crystal	space group	system	functional	remark	result
MgAlGeN3	P21	-	DFT (r2SCAN)	-	formation energy per atom -1.03 eV/atom
V3O4	C2/c	-	r2SCAN+U	-	shear modulus μ 61 GPa; Young modulus 166 GPa
Mg2Si2As3P	C2	-	DFT (r2SCAN)	-	bulk modulus 69 GPa
half-Heusler ScPdBi	F-43m	(100) surface	DFT (r2SCAN)	-	surface energy σ 1.09 J/m2
Cr2ReO6	P42/mnm	-	r2SCANh	-	formation energy per atom -2.15 eV/atom
Zr6AlGe	P-1	NM calculation	DFT (r2SCAN)	-	atomic volume 21.2 Å3/atom
Y6B	Pmma	-	DFT (r2SCAN)	-	atomic volume 29.2 Å3/atom
SmN	Fm-3m	(1 0 0) slab	DFT (r2SCAN)	4f levels left out	E_vac − E_VBM 3.18 eV
PtIr2O6	P2/m	-	DFT (r2SCAN)	-	mass per unit volume 11.69 g/cm³; E_compound − E_competing phases 9 meV atom⁻¹; cohesive energy (E_coh) 4.94 eV/atom; electronic DOS g(EF) 0.34 per eV per atom
Y6Co13Cu5	R-3m	u: 5.9, double counting: fixed, bands: r2scan, kelvin: 600	r2SCAN+DMFT at 600 K with U = 5.9 eV and a fixed double counting	-	percentage of magnetic-ion-derived states at the poorer edge of the DMFT gap Eg, reported as 0 if Eg is zero or set by a wide band 0.00 %
2H-MoSe2	P63/mmc	-	r2SCAN+rVV10	-	shear modulus μ 35 GPa; Young modulus 85 GPa
Re3HSe4	P-1	(0 0 1) slab	r2SCAN+rVV10	-	E_vac − E_VBM 5.86 eV
Lu2B4O9	Pc	-	hybrid DFT (HSE06)	-	calculated minimum direct band gap 6.93 eV
SrHf2O5	P21	-	DFT (r2SCAN)	-	formation energy per atom -3.67 eV/atom
HgCd3S4	P-43m	-	r2SCAN+rVV10	-	atomic volume 25.1 Å3/atom
Lu3O4	P-1	-	DFT (r2SCAN)	-	formation energy per atom -3.62 eV/atom